Computed values

rhombohedral Al8C3N4 in R-3m / r2SCAN / bulk modulus 184 GPa